## TaMoS₃Se (R3m)
vdW-DF-C09 results
remark: doubtful: the cells may differ in a second way, such as a distortion that only some of them made, so their differences needn't come from the stated change
density of electronic states g(E) within roughly 0.4 eV on either side of the Fermi level: 0.370 states/eV per atom

## LiMgPdSn (F4̄3m), indium substitutional on magnesium, with 12.5% indium
WC results
density of electronic states g(E) within roughly 0.4 eV on either side of the Fermi level: 0.251 states/eV per atom

## BaNi2SnSb (P4/nmm), Mg substituting for Sn, 10% Mg
hybrid DFT (HSE06) results
density of electronic states g(E) within roughly 0.4 eV on either side of the Fermi level: 0.489 states/eV per atom

## Hf₅Ge₃ (P6₃/mcm), silver substitutional on hafnium (8-fold site), on 1 of 20 sublattice sites
rSCAN results
density of electronic states g(E) within roughly 0.4 eV on either side of the Fermi level: 0.496 states/eV per atom

## SrTi4O8 (R-3m), Y substituting for Sr, 1 in 4
OFR2 results
density of electronic states g(E) within roughly 0.4 eV on either side of the Fermi level: 0.543 states/eV per atom

## CoCrAs2 (Pmn21), (100) surface, 6.9 Å film
DFT (LDA) results
density of electronic states g(E) within roughly 0.4 eV on either side of the Fermi level: 1.019 states/eV per atom
spin polarization near EF: 18.30 %
largest local magnetic moment (spin contribution): 2.729 Bohr magnetons

## AlB2-type ZrB2 (P6/mmm), S substituting for B, 1 in 16
SCAN results
density of electronic states g(E) within roughly 0.4 eV on either side of the Fermi level: 0.253 states/eV per atom

## Ba2Cu4SnGe3 (P-4m2), neutral Ba vacancy, 30-atom cell
vdW-DF-cx results
density of electronic states g(E) within roughly 0.4 eV on either side of the Fermi level: 0.502 states/eV per atom

## Sc4SbTeSe2 (P2/m)
DFT (r2SCAN) results
density of electronic states g(E) within roughly 0.4 eV on either side of the Fermi level: 0.532 states/eV per atom
G_VRH: 44.33 GPa
VRH Young's modulus: 111.4 GPa
Poisson's ratio (Hill): 0.257
polycrystalline longitudinal elastic wave velocity vl: 5.034 km s⁻¹
shear sound speed (polycrystalline): 2.880 km s⁻¹

## Sr₅Ge₂Si (I4/mcm), lead substitutional on silicon, on 1 of 4 sublattice sites
HSE03 results
density of electronic states g(E) within roughly 0.4 eV on either side of the Fermi level: 0.397 states/eV per atom

## Sc₃HfAl₈ (R3m), yttrium substitutional on scandium (next to 12 Al, 1 Hf and 3 Sc), on 1 of 12 sublattice sites
DFT-PBEsol results
density of electronic states g(E) within roughly 0.4 eV on either side of the Fermi level: 0.500 states/eV per atom

## CaGaSn (P6₃/mmc)
DFT (r2SCAN) results
density of electronic states g(E) within roughly 0.4 eV on either side of the Fermi level: 0.156 states/eV per atom

## IrPt₃Sb₈ (R3̄), bismuth substitutional on antimony (next to 3 Pt and 1 Sb), with 6.25% bismuth
DFT (LDA) results
density of electronic states g(E) within roughly 0.4 eV on either side of the Fermi level: 0.400 states/eV per atom

## Hf2Zr2WC5 (R3m)
HISS results
density of electronic states g(E) within roughly 0.4 eV on either side of the Fermi level: 0.147 states/eV per atom

## Hf₈FeCoZn₂ (I4/mmm)
rVV10+SOC results
density of electronic states g(E) within roughly 0.4 eV on either side of the Fermi level: 0.767 states/eV per atom
largest local magnetic moment (spin contribution): 0.840 Bohr magnetons
magnitude of the largest atomic orbital magnetic moment: 0.052 Bohr magnetons

## LaPd₂ZnHg (F222)
DFT (r2SCAN) results
density of electronic states g(E) within roughly 0.4 eV on either side of the Fermi level: 0.492 states/eV per atom
G_VRH: 14.91 GPa
VRH Young's modulus: 42.41 GPa
energy of mixing ΔE_mix (reference states: LaPd₂Zn₂ and LaPd₂Hg₂, both in space group I4/mmm): 22.83 meV per atom
Poisson's ratio (Hill): 0.423
polycrystalline longitudinal elastic wave velocity vl: 3.364 km s⁻¹

## Y2Pd6P3 (P31m), neutral Y-on-Pd antisite (3-fold site), 33-atom cell
WC results
density of electronic states g(E) within roughly 0.4 eV on either side of the Fermi level: 0.441 states/eV per atom

## Sr₅Pb₃F (Fmmm)
N12 results
density of electronic states g(E) within roughly 0.4 eV on either side of the Fermi level: 0.545 states/eV per atom

## Ti2TaMoS8 (Imm2), neutral S vacancy (site 1 of 4), 24-atom cell
rev-vdW-DF2 results
density of electronic states g(E) within roughly 0.4 eV on either side of the Fermi level: 0.469 states/eV per atom

## HfZrGe₂As₂ (P4mm), neutral zirconium-on-hafnium antisite defect, calculated in a cell of 24 atoms
HSE12 results
density of electronic states g(E) within roughly 0.4 eV on either side of the Fermi level: 0.237 states/eV per atom

## HfPd₄In₃ (I4/mmm)
vdW-DF-cx results
remark: doubtful: the k-mesh, or the interpolation on it, may be too coarse
density of electronic states g(E) within roughly 0.4 eV on either side of the Fermi level: 0.337 states/eV per atom

## MgScCu₂Ga₂ (P3̄m1), neutral magnesium monovacancy, calculated in a cell of 36 atoms
DFT (r2SCAN) results
density of electronic states g(E) within roughly 0.4 eV on either side of the Fermi level: 0.452 states/eV per atom

## Pt₂Sn₃ (P6₃/mmc), rhodium substitutional on tin (6-fold site), with 16.7% rhodium
optB88-vdW results
density of electronic states g(E) within roughly 0.4 eV on either side of the Fermi level: 0.552 states/eV per atom

## Nb₃Mo₃Al₂C₄ (P3m1), neutral carbon monovacancy (site 4 of 4), calculated in a cell of 48 atoms
hybrid DFT (HSE06) results
density of electronic states g(E) within roughly 0.4 eV on either side of the Fermi level: 0.384 states/eV per atom